Formula; Space group; System; Functional; Remark; Result
Mo2WTaN4; Amm2, #38; -; TPSS; -; electronic density of states near the Fermi level (within about 0.2 eV) 0.429 states/eV per atom
AlGaHf4N2; P-6m2, #187; on the lattice of Ti4GaAlN2; DFT (r2SCAN); -; electronic density of states near the Fermi level (within about 0.2 eV) 0.284 states/eV per atom
IrRuMoO6; P3m1, #156; +1% biaxial strain in the (0001) plane, other dimensions held; DFT (LDA); -; "electronic density of states near the Fermi level (within about 0.2 eV) 0.303 states/eV per atom; degree of spin polarisation around E_F -9.11 %; largest single-site spin moment (m_max) 1.515 μ_B"
Hf2CSb; R-3m, #166; on the lattice of Ti2CSb; WC; -; "electronic density of states near the Fermi level (within about 0.2 eV) 0.495 states/eV per atom; average v_F 5.596 10⁵ m/s"
D022 TaNi3; I4/mmm; -1.2% biaxial strain in the (001) plane; DFT (PBEsol); -; "electronic density of states near the Fermi level (within about 0.2 eV) 0.366 states/eV per atom; average v_F 4.443 10⁵ m/s; E_strain 4.212 meV/atom; mean in-plane normal stress in the tension-positive convention -4.831 GPa"
HfLaC; Pmmn, #59; -; rev-vdW-DF2; -; electronic density of states near the Fermi level (within about 0.2 eV) 0.919 states/eV per atom
AlCoRuZr; F-43m, #216; -; PBEsol+SOC; -; electronic density of states near the Fermi level (within about 0.2 eV) 0.164 states/eV per atom
CaYNi2As2; P-3m1; -; DFT (r2SCAN); -; "electronic density of states near the Fermi level (within about 0.2 eV) 0.368 states/eV per atom; Drude ħω_p (rms average over x, y and z) 3.536 eV; free-carrier plasma energy in the ab plane 4.317 eV; intraband plasma frequency ω_p (E ∥ c) 0.492 eV; ρ × λ (directional average) 23.98 10⁻¹⁶ Ω m²; basal-plane resistivity scaling figure of merit (ρ_0λ) 16.08 10⁻¹⁶ Ω m²"
CrB-type TaB; -; +0.75% uniaxial strain along [001]; mTASK; -; "electronic density of states near the Fermi level (within about 0.2 eV) 0.184 states/eV per atom; average v_F 7.234 10⁵ m/s"
GaLa4Mg; P4/mmm, #123; -; DFT (PBEsol); doubtful; electronic density of states near the Fermi level (within about 0.2 eV) 1.326 states/eV per atom
CuPd2V; P4/mmm, #123; -; DFT (r2SCAN); -; "electronic density of states near the Fermi level (within about 0.2 eV) 0.830 states/eV per atom; average v_F 3.641 10⁵ m/s; Drude ħω_p (rms average over x, y and z) 5.196 eV; free-carrier plasma energy in the ab plane 5.458 eV; intraband plasma frequency ω_p (E ∥ c) 4.625 eV; ρ × λ (directional average) 7.919 10⁻¹⁶ Ω m²"
MnVTa; Imma, #74; -; DFT (PBEsol); -; "electronic density of states near the Fermi level (within about 0.2 eV) 1.058 states/eV per atom; modulus of rigidity (Hill average) 89.33 GPa; isotropic Young's modulus in the Voigt–Reuss–Hill (VRH) scheme 239.2 GPa; polycrystalline Poisson's ratio ν (Hill average) 0.339; speed of sound (longitudinal, polycrystalline) 5.610 km s⁻¹; polycrystalline shear wave velocity 2.770 km s⁻¹"
Si7C; Amm2, #38; -3% biaxial strain in the (010) plane; DFT (r2SCAN); -; "electronic density of states near the Fermi level (within about 0.2 eV) 0.098 states/eV per atom; E_strain 21.72 meV/atom; mean in-plane normal stress in the tension-positive convention -6.479 GPa"
YAuGa; P63/mmc; -; DFT (LDA); -; electronic density of states near the Fermi level (within about 0.2 eV) 0.444 states/eV per atom
Ga3CuBa; I4mm, #107; on the lattice of BaCuSn3; hybrid DFT (HSE06); -; electronic density of states near the Fermi level (within about 0.2 eV) 0.514 states/eV per atom
Au2CuSi; P4/mmm; -; DFT (r2SCAN); -; "electronic density of states near the Fermi level (within about 0.2 eV) 0.281 states/eV per atom; average v_F 9.819 10⁵ m/s; Drude ħω_p (rms average over x, y and z) 7.366 eV; free-carrier plasma energy in the ab plane 7.475 eV; intraband plasma frequency ω_p (E ∥ c) 7.143 eV; ρ × λ (directional average) 9.837 10⁻¹⁶ Ω m²"